First-principles data

CsRbCaH4 (cesium rubidium calcium hydride) (space group Cmcm, No. 63) / r2SCAN+rVV10 (remark: doubtful: it includes the strain energy of another functional's geometry) / enthalpy of mixing ΔH_mix from the I4/mmm end members Cs2CaH4 and Rb2CaH4 3.812 meV/atom